Calculated properties

At the HSE06 on r²SCAN geometries level, a Zn atom (bonded to 4 O; 2.60 Å from the defect) at two interstitial H from a split H2 (charge 0; as one H on metal and a hydroxyl; the metals nearest to either H are Zn at 1.6 Å, Zn at 1.7 Å, In at 2.6 Å, Zn at 2.6 Å and In at 2.6 Å) in a-InZnO (In:Zn = 2:1) (remark: such values missed their lab check; a learned potential made the glass) shows a nuclear quadrupole coupling constant C_Q of ⁶⁷Zn of 29.3 MHz.
According to HSE06 on r²SCAN geometries, a Zn atom (bonded to 4 O; to 5 O without the defect; 3.57 Å from the defect) at interstitial H (charge -1; as H on metal; nearest metals Zn at 1.7 Å, Zn at 1.8 Å, Zn at 2.2 Å, Zn at 2.7 Å and Zn at 2.7 Å) in a-InZnO (In:Zn = 1:5) (remark: such values missed their lab check; a learned potential made the glass; usually not the lowest form at this charge) has a nuclear quadrupole coupling constant C_Q of ⁶⁷Zn of -15.6 MHz.
At the HSE06 on r²SCAN geometries level, a Zn atom (bonded to 4 O; 2.42 Å from the defect) at interstitial H (charge -1; as a hydroxyl; nearest metals Zn at 2.4 Å, Zn at 2.4 Å, Zn at 2.7 Å, Zn at 2.9 Å and Ga at 3.3 Å) in amorphous Ga-Zn oxide (Ga:Zn = 1:2) (remark: such values missed their lab check; a learned potential made the glass; metals trap two of the electrons, and in HSE06 such forms are almost never as stable as charge +1; includes a lasting rearrangement of the glass) shows a nuclear quadrupole coupling constant C_Q of ⁶⁷Zn of 17.0 MHz.
At the HSE06 on r²SCAN geometries level, a Zn atom (bonded to 4 O; 3.59 Å from the defect) at interstitial H (charge -1; as H on metal; nearest metals Ga at 1.6 Å, In at 1.9 Å, Zn at 2.7 Å, Zn at 3.0 Å and Ga at 3.2 Å) in amorphous 2:1:3 indium-gallium-zinc oxide (remark: such values missed their lab check; a learned potential made the glass; usually not the lowest form at this charge) shows a nuclear quadrupole coupling constant C_Q of ⁶⁷Zn of 16.8 MHz.
At the r²SCAN level, a Zn atom (bonded to 4 O at 1.90 to 2.12 Å) in a-InZnO (In:Zn = 1:2) (undefected host, quenched structure no. 7) (remark: such values missed their lab check; a learned potential made the glass) shows a nuclear quadrupole coupling constant C_Q of ⁶⁷Zn of 26.5 MHz and a η (EFG) of 0.40.
According to HSE06 on r²SCAN geometries, a Zn atom (bonded to 4 O; 3.04 Å from the defect) at an O vacancy holding two H (charge +2; as one H on metal and a hydroxyl; the missing O was bonded to 4 Zn; nearest metals Zn at 1.9 Å, Zn at 1.9 Å, Zn at 2.3 Å, Zn at 2.9 Å and Zn at 3.1 Å) in a-GaZnO (Ga:Zn = 1:5) (remark: such values missed their lab check; a learned potential made the glass) has a nuclear quadrupole coupling constant C_Q of ⁶⁷Zn of 20.0 MHz.
At the r²SCAN level, a Zn atom (bonded to 5 O at 1.95 to 2.33 Å) in a-GaZnO (Ga:Zn = 1:1) (undefected host, quenched structure no. 6) (remark: such values missed their lab check; a learned potential made the glass) shows a nuclear quadrupole coupling constant C_Q of ⁶⁷Zn of 16.3 MHz and a η (EFG) of 0.31.
According to r²SCAN, a Zn atom (bonded to 5 O; to 4 O without the defect; 3.52 Å from the defect) at an O vacancy holding one H (charge -1; as H on metal; the missing O was bonded to 2 In and 1 Zn; nearest metals In at 1.5 Å, In at 1.8 Å, Zn at 2.1 Å, Ga at 3.3 Å and Zn at 3.5 Å) in amorphous InGaZnO4 of low density (5.24 g/cm³) (remark: such values missed their lab check; a learned potential made the glass; it may ionize in a larger cell; metals trap two of the electrons, and in HSE06 such forms are almost never as stable as charge +1) has a nuclear quadrupole coupling constant C_Q of ⁶⁷Zn of -23.8 MHz and a η (EFG) of 0.88.
According to LAK on r²SCAN geometries, a Zn atom (bonded to 5 O; to 4 O without the defect; 3.07 Å from the defect) at interstitial H (charge -1; as a hydroxyl; nearest metals Ga at 2.4 Å, Ga at 2.6 Å, Zn at 2.7 Å, Ga at 2.8 Å and In at 3.0 Å) in amorphous 1:4:1 indium-gallium-zinc oxide (remark: such values missed their lab check; a learned potential made the glass; it may ionize in a larger cell; metals trap two of the electrons, and in HSE06 such forms are almost never as stable as charge +1) has a nuclear quadrupole coupling constant C_Q of ⁶⁷Zn of 40.1 MHz.
At the HSE06 on r²SCAN geometries level, a Zn atom (bonded to 4 O; 2.88 Å from the defect) at interstitial H (charge -1; as H on metal; nearest metals In at 1.8 Å, In at 2.8 Å, Zn at 2.9 Å, Ga at 3.2 Å and In at 3.2 Å) in amorphous 10:1:1 indium-gallium-zinc oxide (remark: such values missed their lab check; a learned potential made the glass; usually not the lowest form at this charge; includes a lasting rearrangement of the glass) shows a nuclear quadrupole coupling constant C_Q of ⁶⁷Zn of -28.3 MHz.
According to r²SCAN, a Zn atom (bonded to 4 O; 3.97 Å from the defect) at interstitial H (charge -1; as H on metal; nearest metals Zn at 1.8 Å, In at 1.8 Å, Zn at 3.2 Å, Ga at 3.4 Å and Ga at 3.7 Å) in amorphous 4:1:1 indium-gallium-zinc oxide (remark: such values missed their lab check; a learned potential made the glass; usually not the lowest form at this charge; includes a lasting rearrangement of the glass) has a nuclear quadrupole coupling constant C_Q of ⁶⁷Zn of 16.8 MHz and a η (EFG) of 0.53.
At the HSE06 on r²SCAN geometries level, a Zn atom (bonded to 4 O; 2.51 Å from the defect) at interstitial H (charge -1; as a hydroxyl; nearest metals Ga at 2.4 Å, Zn at 2.5 Å, Zn at 2.6 Å, Zn at 2.6 Å and Ga at 2.7 Å) in a-GaZnO (Ga:Zn = 2:1) (remark: such values missed their lab check; a learned potential made the glass; metals trap two of the electrons; includes a lasting rearrangement of the glass) shows a nuclear quadrupole coupling constant C_Q of ⁶⁷Zn of 23.8 MHz.